NbMo2 in Fmmm, (010) slab, 4.5 Å thick film by DFT-PBEsol → E_surf 2.82 J m⁻²